GeSeS [No. 14], antisite selenium on the germanium sublattice by r2SCAN+rVV10 with HSE06 band edges (remark: further charges may be stable) -> zero-phonon line (ZPL) for electron capture at q = +2 1.67 eV, Franck–Condon relaxation energy on electron trapping by the +2 charge state 0.48 eV, mean phonon energy ħω for electron capture at q = +2 23 meV, Huang–Rhys factor S (lower bound, electron capture, q = +2) 20.4, classical nonradiative multiphonon (NMP) barrier for electron capture in charge state +2 0.75 eV, E_em (radiative e⁻ capture, initial charge +2) 1.19 eV
calcium tin telluride Ca3SnTe4 [No. 123], tellurium vacancy defect, Wyckoff position 1d (0.5, 0.5, 0.5) by r2SCAN+rVV10 with HSE06 band edges -> 0–0 transition energy for hole capture starting from charge state -1 0.78 eV, Franck–Condon shift for hole capture at charge -1 0.37 eV, mean phonon energy ħω for hole capture at q = -1 11 meV, Huang–Rhys factor S (lower bound, hole capture, q = -1) 34.6, classical nonradiative hole-trapping barrier (defect charge -1 before capture) 0.11 eV, PL peak position for radiative hole capture by the -1 charge state 0.41 eV